Computed values

| crystal | space group | theory | result | measured |
|---|---|---|---|---|
| wurtzite BP | P63mc | DFT-PBEsol | minimum optical phonon frequency ω_min at the Γ point (imaginary modes negative) 209.7 cm-1; ⟨ε_∞⟩ 9.259; n_∞ (orientational average) 3.043; Δn (n_e − n_o) 0.084 | BP (F-43m): refractive index 3.34 (at 458 nm, 298 K, Brewster angle); BP (zincblende, F-43m): electronic permittivity 8.6 |
| Ti4CSb2P | P-3m1 | DFT-HSE06 | minimum optical phonon frequency ω_min at the Γ point (imaginary modes negative) 90.75 cm-1 | - |